Simulation summary

1. CCHCO on Ru(10-15): rev-vdW-DF2 (remark: this method missed its lab check) energy of formation from CH4(g), H2O(g) and H2(g) 2.95 eV
2. CHCHC(O)CHCHC adsorbed on Mo(110): optB88-vdW//rev-vdW-DF2 (remark: the same calculation in rev-vdW-DF2 missed its lab check) energy of formation from CH4(g), H2O(g) and H2(g) 3.84 eV